When gaseous In(NCO) (name: (isocyanato)indium) is calculated with ωB97M-V//ωB97X-D3(BJ), the ground-state spin multiplicity is 1.
We ran ωB97M-V//ωB97X-D3(BJ) on gaseous Mo(PF3)4⁻ (anion of: tetrakis(trifluorophosphine)molybdenum) and found that its ground-state spin multiplicity is 2.
We ran ωB97M-V//ωB97X-D3(BJ) on gaseous FeOBr2 (name: dibromooxoiron) and found that its ground-state spin multiplicity is 5.
We ran ωB97M-V//PBE0-D3(BJ) on gaseous In(acnac) (acnac: 4-methylamino-3-penten-2-onato) and found that its ground-state spin multiplicity is 1.
We ran ωB97M-V//ωB97X-D3(BJ) on gaseous PtS2⁻ (anion of: platinum disulfide) (remark: spin-contaminated) and found that its ground-state spin multiplicity is 2.
When gaseous Mo(PhEt)⁺ (cation of: (ethylbenzene)molybdenum) is calculated with ωB97M-V//ωB97X-D3(BJ), the ground-state spin multiplicity is 2.
When gaseous RuMeCl⁻ (anion of: chloro(methyl)ruthenium) is calculated with ωB97M-V//ωB97X-D3(BJ), the ground-state spin multiplicity is 4.
We ran ωB97M-V//ωB97X-D3(BJ) on gaseous Nb(OH)3 (name: trihydroxoniobium) (remark: a ground state's spin is unsure) and found that its ground-state spin multiplicity is 1.
We ran ωB97M-V//PBE0-D3(BJ) on gaseous In(OMe) and found that its ground-state spin multiplicity is 1.
When gaseous CrCl4⁻ (anion of: chromium tetrachloride) is calculated with ωB97M-V//ωB97X-D3(BJ), the ground-state spin multiplicity is 4.
We ran ωB97M-V//ωB97X-D3(BJ) on gaseous Ir(N2)⁺ (cation of: (dinitrogen)iridium) and found that its ground-state spin multiplicity is 3.
When gaseous CBr2 is calculated with ωB97M-V//PBE0-D3(BJ), the ground-state spin multiplicity is 1.